Simulation summary

r2SCAN run on WB4 (No. 194) finished: imaginary part of the dielectric constant due to interband transitions at 3 eV = 8.6, imaginary part of the dielectric constant due to interband transitions at 5 eV = 11
r2SCAN run on SrPd2 (No. 194) finished: imaginary part of the dielectric constant due to interband transitions at 3 eV = 12, imaginary part of the dielectric constant due to interband transitions at 5 eV = 5.3